PBEsol run on orthorhombic Hf3ZrO8 (No. 25) finished: D_calc = 5.090 g/cm3, mean distance to the closest neighbouring atom = 1.977 Å, unit-cell parameter a = 3.977 Å, b = 6.435 Å, lattice constant c = 9.622 Å, mean Hf-site bond distance (CN = 5) = 2.017 Å